DFT-PBE predicts that cubic SnCs$_{2}$Br$_{6}$ (Fm-3m, #225) (on the lattice of Cs2SnI6) has a polycrystalline shear modulus in the Voigt-Reuss-Hill approximation of 1.36 GPa, a Young's modulus E in the Hill approximation of 3.52 GPa, a C11 of 5.77 GPa, a C12 of 1.34 GPa and a C44 of 0.98 GPa.

MACE-MPA-0+D3(BJ) (machine-learned potential) gives rhombohedral Al$_{2}$GaLaO$_{6}$ (R3, #146) a polycrystalline shear modulus in the Voigt-Reuss-Hill approximation of 86.43 GPa, a Young's modulus E in the Hill approximation of 225.1 GPa, a C11 of 343.6 GPa, a C12 of 144.0 GPa, a C13 of 102.1 GPa and a C33 of 327.9 GPa.

PET-OMat-S (machine-learned potential) predicts that orthorhombic Mg$_{4}$AgNi$_{3}$ (Cmmm, #65) has a polycrystalline shear modulus in the Voigt-Reuss-Hill approximation of 32.07 GPa and a Young's modulus E in the Hill approximation of 85.25 GPa.

rigid-ion Morse (force field) predicts that MgCoO2 (Pmc21) (remark: not the ground state) has a polycrystalline shear modulus in the Voigt-Reuss-Hill approximation of 31.41 GPa and a Young's modulus E in the Hill approximation of 86.51 GPa.

PET-OMat-S (machine-learned potential) predicts that orthorhombic Al$_{8}$Cu$_{3}$Pt (C222, #21) has a polycrystalline shear modulus in the Voigt-Reuss-Hill approximation of 20.77 GPa, a Young's modulus E in the Hill approximation of 58.35 GPa, a Poisson's ratio from the Hill-averaged bulk and shear moduli of 0.405, a longitudinal wave velocity of the polycrystalline aggregate of 4.892 km s⁻¹, a polycrystalline shear wave velocity of 1.957 km s⁻¹ and a Debye temperature derived from elastic moduli of 265.6 K.

PBE+D3 predicts that moissanite-6H (SiC) (started as P63mc) has a polycrystalline shear modulus in the Voigt-Reuss-Hill approximation of 194.6 GPa, a Young's modulus E in the Hill approximation of 450.2 GPa, a C11 of 502.6 GPa, a C12 of 105.4 GPa and a C13 of 49.85 GPa. Experimentally, SiC (P63mc) has a shear modulus of 194 GPa (6H, ceramic, representative of fully dense polycrystal), a Young's modulus of 450 GPa (α (6H)), a C11 of 500 GPa (6H, 300 K, ultrasonic resonance), a C12 of 95 GPa (6H, single crystal) and a C13 of 52 GPa (6H).

DFT-PBEsol gives GaP a polycrystalline shear modulus in the Voigt-Reuss-Hill approximation of 53.22 GPa, a Young's modulus E in the Hill approximation of 132.0 GPa, a C11 of 134.4 GPa, a C12 of 59.58 GPa and a C44 of 67.40 GPa. In the lab, it shows a shear modulus of 56.5 GPa, a Young's modulus of 140 GPa, a C11 of 140.5 GPa (298 K), a C12 of 62.53 GPa (zincblende, single crystal, 300 K, n-type, 1-8e16 cm-3) and a C44 of 70.3 GPa (cubic).

PET-OMat-S (machine-learned potential) gives tetragonal CuRuNb$_{2}$ (P4/mmm, #123) a polycrystalline shear modulus in the Voigt-Reuss-Hill approximation of 56.02 GPa, a Young's modulus E in the Hill approximation of 153.0 GPa, a C11 of 255.1 GPa, a C12 of 146.7 GPa, a C13 of 173.9 GPa and a C33 of 208.5 GPa.

MACE-MPA-0+D3(BJ) (machine-learned potential) predicts that rhombohedral AuNa$_{3}$O$_{2}$ (R-3c, #167) has a polycrystalline shear modulus in the Voigt-Reuss-Hill approximation of 10.51 GPa, a Young's modulus E in the Hill approximation of 29.39 GPa, a C11 of 62.17 GPa, a C12 of 28.89 GPa, a C13 of 34.23 GPa and a C33 of 142.8 GPa.

Stillinger-Weber (force field) gives tetragonal ordered Cd$_{0.5}$Zn$_{0.5}$Se (P-4m2, #115) a polycrystalline shear modulus in the Voigt-Reuss-Hill approximation of 29.46 GPa, a Young's modulus E in the Hill approximation of 75.85 GPa, a C11 of 110.4 GPa, a C12 of 31.61 GPa, a C13 of 40.90 GPa and a C33 of 87.86 GPa.

DFT-r2SCAN predicts that tetragonal WCaO$_{4}$ (I4$_{1}$/amd, #141) has a polycrystalline shear modulus in the Voigt-Reuss-Hill approximation of 29.46 GPa, a Young's modulus E in the Hill approximation of 78.81 GPa, a C11 of 156.7 GPa, a C12 of 35.08 GPa and a C13 of 47.42 GPa. Experiment gives WCaO4 (I41/a) a Young's modulus of 96 GPa. Experiment gives WCaO4 (tetragonal, I41/a) a shear modulus of 37.41 GPa (293 K, Hill average of single-crystal elastic constants).

PET-OMat-S (machine-learned potential) predicts that cubic GaBi$_{3}$Br$_{3}$ (Pm-3m, #221) has a polycrystalline shear modulus in the Voigt-Reuss-Hill approximation of 6.35 GPa, a Young's modulus E in the Hill approximation of 17.98 GPa, a C11 of 69.03 GPa, a C12 of 19.34 GPa, a C44 of 1.24 GPa and a Poisson's ratio from the Hill-averaged bulk and shear moduli of 0.416.

GFN1-xTB (tight binding) gives rhombohedral Al$_{2}$Ga$_{5}$P$_{2}$As$_{5}$ (R3m, #160) a polycrystalline shear modulus in the Voigt-Reuss-Hill approximation of 31.73 GPa, a Young's modulus E in the Hill approximation of 81.00 GPa, a C11 of 109.1 GPa, a C12 of 39.83 GPa, a C13 of 32.72 GPa and a C33 of 114.9 GPa.

DFT-PBE gives rock-salt SrTe (Fm-3m, #225) a polycrystalline shear modulus in the Voigt-Reuss-Hill approximation of 20.22 GPa, a Young's modulus E in the Hill approximation of 50.21 GPa, a C11 of 75.10 GPa, a C12 of 11.00 GPa and a C44 of 14.73 GPa.

DFT-PBE gives cubic ordered Mg$_{0.5}$Zn$_{0.5}$In$_{2}$O$_{4}$ (F-43m, #216) a polycrystalline shear modulus in the Voigt-Reuss-Hill approximation of 58.24 GPa, a Young's modulus E in the Hill approximation of 152.4 GPa, a C11 of 192.0 GPa, a C12 of 103.0 GPa and a C44 of 69.73 GPa.

PET-MAD-S 1.6 (machine-learned potential) predicts that VNbCN (P-6m2) has a polycrystalline shear modulus in the Voigt-Reuss-Hill approximation of 77.92 GPa, a Young's modulus E in the Hill approximation of 210.5 GPa, a Poisson's ratio from the Hill-averaged bulk and shear moduli of 0.351, a longitudinal wave velocity of the polycrystalline aggregate of 7.503 km s⁻¹, a polycrystalline shear wave velocity of 3.598 km s⁻¹ and a Debye temperature derived from elastic moduli of 530.3 K.